Calculated properties

- corundum V2O3 in R-3c, (0001) surface, 9.5 Å film: PBEsol+U (remark: doubtful: it includes the strain energy of another functional's geometry) γ_surf 2.51 J/m²
- titania(B), (001) slab, slab thickness = 18.8 Å: SevenNet-0 (machine-learned potential) γ_surf 0.36 J/m²; vs experimental value: TiO2 (rutile, P42/mnm): mean surface energy = 2.2 J/m² (calorimetry)